Calculated properties

Task: estimate the r2SCAN ΔSCF on r2SCAN+rVV10 geometries result for a B atom (bonded to 3 F, and to O of the surface) of intact adsorbed BF3 on hydroxylated monoclinic HfO2(-111) surface (2.3 terminal OH/nm², 2.3 bridging OH/nm²) (surface coverage 0.76 nm⁻²) (remark: its lab check passed, but had no case like this).
Answer: B 1s XPS peak position on a binding-energy scale zeroed at the adsorbate-free surface's vacuum level and calibrated with one measured line 199.53 eV

Q: What does HSE06 on r2SCAN geometries give for an O atom (bonded to 3 In and 1 Zn; 3.96 Å from the defect) at an O vacancy holding two H (charge 0; as two H on metals; the missing O was bonded to 2 In and 1 Ga; nearest metals Ga at 1.8 Å, In at 2.1 Å, Zn at 3.0 Å, In at 3.2 Å and Zn at 3.4 Å) in amorphous 5:1:6 indium-gallium-zinc oxide (remark: such values missed their lab check; a learned potential made the glass; includes a lasting rearrangement of the glass)?
A: The ¹⁷O quadrupolar coupling constant C_Q is -3.23 MHz.

Q: What does DFT-LDA give for Ruddlesden-Popper Ba2HfO4 ((001) film at +2% biaxial strain, space group P42/ncm, the ideal Ruddlesden-Popper cell's axes a ≤ b) (remark: the same calculation in r2SCAN+rVV10 missed its lab check; functionals give different space groups; r2SCAN+rVV10 missed a lab check of how strain shifts anatase's soft mode)?
A: The soft-mode wavenumber along a is 90 cm^-1, the b-axis soft-mode frequency is 90 cm^-1, the soft-mode frequency along the c axis is 145 cm^-1, the Δε_soft/ε_ion along a is 0.65, the fraction of the b-axis ionic permittivity due to the soft mode is 0.65 and the soft-mode dielectric strength normalised to the sum over all polar phonons (E ∥ c) is 0.36.

Q: What does r2SCAN+rVV10 on rescaled rev-vdW-DF2 geometries give for substitutional O at the Al site 2.1 Å below the Al/Ru-terminated RuAl(110) surface (oxygen relaxes away from the ideal site) (remark: the same calculation in rev-vdW-DF2 missed its lab check on pure metals; the slab may have a lower magnetic state)?
A: The E_sub (O from H2O(g) − H2(g), Al to Al(s)) is 4.60 eV and the impurity segregation energy, E(this site) − E(same site type 4.2 Å deep) is -0.13 eV.

Task: estimate the HSE result for chlorine interstitial (Cl_i) in amorphous In-Zn oxide with In:Zn = 5:1 (at a site where it rests at charge -1 as a chloride ion, with Cl bonded to In at 2.48 Å, Zn at 2.78 Å, In at 2.83 Å, Fermi level at the conduction band minimum, against ½Cl2) (remark: a learned potential made the glass; not checked against measurements; one site in one model).
Answer: formation energy of the defect in the -1 charge state -1.09 eV

Task: estimate the rev-vdW-DF2//r2SCAN+rVV10 result for the reaction O(surface) + F2(g) → 2 F(surface) + 1/2 O2(g) on α-cristobalite SiO2(101) precovered with 4.9 F/nm², with 2.5 O/nm² each then replaced by 2 F (surface unit cell of 1.63 nm²) (remark: not checked against measurements).
Answer: cumulative average reaction energy up to this coverage, starting from zero -3.78 eV

Task: estimate the LAK on r2SCAN geometries result for a Zn atom (bonded to 4 O at 1.93 to 2.06 Å) in amorphous In-Zn-O with In:Zn = 1:1 (defect-free, melt-quenched sample 2) (remark: such values missed their lab check; a learned potential made the glass).
Answer: ⁶⁷Zn NQCC (C_Q) 16.2 MHz

Q: What does rev-vdW-DF2//r2SCAN+rVV10 give for tBuCOOH adsorbed on amorphous Si3N4 with 4.3 NH2 and 4.3 NH per nm² (coverage 0.86 per nm², intact) (remark: not checked against measurements; one small patch, and a learned potential made the glass; the surface is metastable, as it has a lower form)?
A: The adsorbate binding energy Eb (more negative = stronger binding) is -0.99 eV.